Computed values

Formula, Symmetry, System, Theory, Remark, Result
TiTaFeCo, "F-43m, cubic", "neutral Ta vacancy defect, 32-atom host supercell", OFR2, doubtful, net spin magnetic moment per cell 11.4 μB
Mg2B, P-3m1, -, optB88-vdW, -, density of states N(E) averaged over approximately E_F ± 0.4 eV 0.304 states/eV per atom
Sn4PtS8Se2, "P3m1, trigonal", "substitutional As on the Se site (next to 3 Pt), substitution level 1/6", PET-MAD-S 1.6+D3(BJ) (machine-learned potential), -, substitutional energy 0.52 eV
Nb3V2C2N3, P3m1, -, r²SCAN, -, density of states N(E) averaged over approximately E_F ± 0.4 eV 0.506 states/eV per atom
ZrNb3O6, "R-3, rhombohedral", "substitutional Ti on the Nb site, substitution level 1/12", HSE06, -, calculated maximum bandgap in the neighbourhood of the Fermi energy 1.159 eV; calculated highest occupied to lowest unoccupied eigenvalue gap 1.159 eV; net spin magnetic moment per cell 1 μB; largest atomic spin magnetic moment 0.316 μB
HfAuAg, P4/nmm, "(100) surface, 10.3 Å film", HISS+SOC, -, work function 3.75 eV
Mg3Cd3S2Te4, "P1, triclinic", "neutral Te-on-Cd antisite defect (site 1 of 3), relative to the pure elements, supercell of 36 atoms", r²SCAN, -, formation energy E_f 2.62 eV
(100)-oriented Sc6CN2 surface, "C2/m, monoclinic", 20.6 Å slab, HSE06, -, density of states N(E) averaged over approximately E_F ± 0.2 eV 0.475 states/eV per atom
Na3Ba3AsSb2, "P-62m, hexagonal", -, optB86b-vdW, -, electron band mass 0.18 m0
In8Se7S, "P3m1, trigonal", "neutral Se vacancy defect (site 7 of 7), relative to the pure elements, supercell of 48 atoms", r²SCAN+D3(BJ), -, formation energy E_f 2.66 eV
RuRh2Pt, "P4mm, tetragonal", -, TM, -, density of states N(E) averaged over approximately E_F ± 0.2 eV 1.186 states/eV per atom; ⟨v_F⟩ 4.350 10⁵ m/s
TlAsSe3, "P21, monoclinic", -, PBEsol, -, hole effective mass m_h* harmonically averaged over directions 0.602 m0; G_VRH 7.05 GPa; Young's modulus (Voigt–Reuss–Hill average) 18.96 GPa; ν_H 0.345; polycrystalline P-wave velocity 2.196 km/s